## bixbyite In2O3, Si(In)–O(i) center, charge 0, spin 1/2, on the In site with 6 O at a mean 2.19 Å, about C1 symmetry, nucleus: In with 6 O at 2.09 to 2.29 Å, 2.25 Å from the atom with the most spin
HSE06 results
remark: this charge is never the stable one; the isotropic part lacks core polarization
¹¹⁵In isotropic hyperfine constant: -73.0 MHz
axial hyperfine parameter b for indium-115 (with A∥ = a + 2b): -2.40 MHz

## quartz (SiO2) (space group P3221), As(O), spin-polarized, total moment 1 μB at charge state +2 and 0 μB at charge state +1, not the lowest-energy structure but a metastable one at charge state +2
HSE06 results
remark: the spin is unsure; a lower state was found; such values missed their lab check
spectral width of the emission at T = 0 K (e⁻ capture, initial q = +2): 0.57 eV

## cleavage of the Ge–Ge bond in the Ge cluster model GeH2(GeH3)-GeH3 by aqueous OH⁻, microsolvated by 3 additional H2O, c(etchant) = 1 mol/L, direct path without an adduct
ωB97M-V/SMD//B3LYP-D4 results
remark: this method missed its lab check; ωB97M-V's barriers for Ge and SiGe are far above those from measured etch rates
gas-phase electronic energy component of the Gibbs free energy of activation at 25 °C: -3.1 kJ mol⁻¹
continuum solvation contribution to the Gibbs energy of activation at 25 °C: 67.0 kJ mol⁻¹
zero-point correction to the Gibbs free energy barrier at 25 °C: -3.7 kJ mol⁻¹
thermal enthalpy contribution to the Gibbs free energy of activation at 25 °C: -0.6 kJ mol⁻¹
−TΔS‡ at 25 °C: 51.0 kJ mol⁻¹

## CH3NH2* → CH3NH* + H* on Ru(10-15)
harmonic transition-state theory on rev-vdW-DF2 results
remark: this method missed its lab check on barriers
log10 of the rate constant of the forward reaction in s⁻¹ at 200 °C: 5.3
log10 of the rate constant of the forward reaction in s⁻¹ at 300 °C: 6.6
log10 of the rate constant of the forward reaction in s⁻¹ at 400 °C: 7.5
300 °C reverse rate constant per site at unit coverages, log10(k/s⁻¹): 1.0
log10 of the reactive sticking coefficient at 300 °C: 0.0

## freestanding InSe monolayer with one Se atom replaced by CO
rev-vdW-DF2 results
remark: the same atoms are lower as another defect; a lower bound, as the guest's own compounds aren't counted; not checked against measurements
neutral formation energy, In-rich, with C from graphite and O from O2 gas: 0.62 eV
neutral formation energy, Se-rich, with C from graphite and O from O2 gas: 1.51 eV

## the aqueous oxidation of the In-As bond of In(OH)2(H2O)-AsH2 (a cluster model of InAs) by Br2, 3 further explicit waters, etchant at 1 mol/L, an alternative to the lowest path found, multistep oxidation
ωB97M-V/SMD//B3LYP-D4 results
remark: this method missed its lab check; rough, as a constrained structure stands in for a saddle; the metal has fewer neighbors than in many solids, so may react far more easily than its film; the metal may hold too few waters; ωB97M-V's barriers on metals are below measured ones
Gibbs energy of activation at 25 °C taken as the largest increase from the reactants or any preceding minimum: 23.3 kJ mol⁻¹

## Ag at the Σ9 (114)[1-10] symmetric tilt grain boundary in bcc Mo, substituting for Mo, 4.75 solute atoms per nm²
r²SCAN results
nearest-neighbor Ag-Mo distance (shortest): 2.76 angstrom
Bader-analysis charge state of the silver solute (negative = electrons gained): -0.32 e
extra boundary-normal displacement of the grains compared with the clean boundary (positive = expansion): 0.11 angstrom

## an intermediate of the gas-phase oxidative addition Rh(EtCp) + SiH4 → RhH(EtCp)(SiH3), triplet, with both the old and the new bonds
ωB97M-V//ωB97X-D3(BJ) results
remark: not checked against measurements
enthalpy relative to the separated reactants at 298 K: -104.2 kJ mol⁻¹

## magnesium and silicon co-doped GaN, hexagonal BN-like polymorph with planarity enforced, 16.7% and 16.7% of cation sites respectively, relaxed lattice parameters and positions (zero stress), one Ga32Mg8Si8N48 SQS, no configurational averaging
PBEsol results
remark: not checked against measurements
energy relative to the wurtzite phase: 394.3 meV per formula unit

## tetragonal Hf0.5Zr0.5O2 (P42/nmc) whose O sites are 1.56% vacant, uncompensated, on a (111) polar-phase template at +2% epitaxial strain, in its own energetically favored orientation, one Hf16Zr16O63 quasirandom configuration
r²SCAN results
remark: the same calculation in r2SCAN+rVV10 missed its lab check; the tetragonal cell is distorted, and is tetragonal only on average
mean static dielectric constant at fixed strain: 40.1
out-of-plane static permittivity at fixed strain, fourfold axis about 55° from the film normal: 30.2
lowest principal static dielectric constant at constant strain: 17.5
intermediate principal clamped static permittivity ε^S: 37.8
largest principal static dielectric constant at fixed strain: 65.1

## Cu(110) surface, no adsorbates or surface termination groups, reaction MoCl5 → MoCl4* + Cl* (dissociative adsorption), 1.08 nm² supercell
rev-vdW-DF2//r2SCAN+rVV10 results
remark: not checked against measurements
energy of adsorption before reaction, with negative values for bound states: -3.83 eV
reaction energy with the separated reactants as the zero of energy, to the product: -4.22 eV
energy of the product at the best site found, relative to the separated reactants: -4.46 eV

## Pca2₁ HfO2 with Al on 12.5% and Ta on 12.5% of the cation sites, relaxed lattice parameters and positions (zero stress), one Hf24Al4Ta4O64 SQS, no configurational averaging
r2SCAN+rVV10 results
remark: not checked against measurements
direction-averaged optical permittivity: 4.66

## Er-doped, O-deficient tetragonal HfO2 (P42/nmc) with Er on 12.5% of cation sites and compensating vacancies on 3.12% of O sites, relaxed lattice parameters and positions (zero stress), one Hf28Er4O62 SQS, no configurational averaging
r2SCAN+rVV10 results
remark: this method missed its lab check; the tetragonal cell is distorted, and is tetragonal only on average
mean static dielectric constant at fixed strain: 29.5
lowest principal static dielectric constant at constant strain: 26.4
intermediate principal clamped static permittivity ε^S: 29.9
largest principal static dielectric constant at fixed strain: 32.1

## a-InGaZnO (In:Ga:Zn = 1:3:2), O atom (bonded to 1 In, 1 Ga and 3 Zn; 3.98 Å from the defect) at interstitial H (charge -1; as H on metal; nearest metals In at 1.7 Å, Zn at 1.9 Å, Ga at 2.3 Å, Ga at 2.9 Å and In at 3.3 Å)
LAK on r2SCAN geometries results
remark: such values missed their lab check; a learned potential made the glass; usually not the lowest form at this charge
C_Q(¹⁷O): 1.73 MHz

## gas-phase reaction BCl2(NC4H8) → BCl2 + NC4H8, NC4H8: pyrrolidino
r2SCAN-D4//PBE0-D3(BJ) results
remark: not checked against measurements
enthalpy of bond dissociation at 298 K: 484.6 kJ mol⁻¹

## gas-phase reaction Mo(OiPr)5 → Mo(OiPr)4 + OiPr
ωB97M(2)//PBE0-D3(BJ) results
remark: not checked against measurements; a ground state's spin is unsure
enthalpy of bond dissociation at 298 K: 330.4 kJ mol⁻¹